DFT results

With HSE06, we obtain for a (11-20) slab of rhombohedral KAsF6 in R-3m, rhombohedral (11.2 Å film) a calculated lowest direct bandgap of 8.158 eV.
With r²SCAN, we obtain for a (1 1 0) slab of monoclinic Si in P21/m, monoclinic (9.7 Å film, hydrogen-capped) a calculated lowest direct bandgap of 1.685 eV. In experiments on bulk Si (phase not stated), the smallest direct gap is 3.4 eV (4 K).
With HSE06, we obtain for orthorhombic Bi2S2Se in Immm, orthorhombic a calculated lowest direct bandgap of 1.467 eV.
With HISS, we obtain for the (100) surface of RbAgO2 in C2/c (6.5 Å film) a calculated lowest direct bandgap of 4.118 eV.